First-principles data

tetragonal germanium dioxide, (100) surface plane, film 11.1 angstroms in thickness | PBE+D3(BJ) | conduction band minimum below the vacuum level: 6.25 eV
NaLiC2 (Imm2), (100) surface, 4.1 Å film | PBE | conduction band minimum below the vacuum level: 0.89 eV
MoS6W2, S(Mo)× center in a sheet, 36 atoms per supercell | r2SCAN | conduction band minimum below the vacuum level: 4.86 eV
Zn3SeTe2 (Imm2), (100) surface, 4.2 Å film | HSE06@PBE | conduction band minimum below the vacuum level: 2.74 eV
Ga2SSe, two-dimensional crystal | PBEsol | conduction band minimum below the vacuum level: 3.83 eV
YAl2N3 (Cmc21), (110) surface, 15.0 Å film | HSE06@PBE | conduction band minimum below the vacuum level: 1.40 eV
geikielite (magnesium titanate) (R-3, #148), (0001) surface plane, film 4.6 angstroms in thickness | LDA | conduction band minimum below the vacuum level: 1.80 eV
CaGeSr (Pnma, #62), (001) surface plane, film 18.4 angstroms in thickness | PBE+D3(BJ) | conduction band minimum below the vacuum level: 2.37 eV
monoclinic aluminum niobate (C2/m, #12), (001) surface plane, film 6.2 angstroms in thickness | HSE06@PBE | conduction band minimum below the vacuum level: 2.35 eV
silicon (Si), (111) surface plane, d_slab = 18.9 Å, hydrogen termination | PBE | conduction band minimum below the vacuum level: 3.87 eV
Mg3ZnO4 (C2/m), (010) surface, 6.0 Å film | PBE | conduction band minimum below the vacuum level: 3.37 eV
GeSc2Te4, two-dimensional crystal | PBEsol | conduction band minimum below the vacuum level: 4.55 eV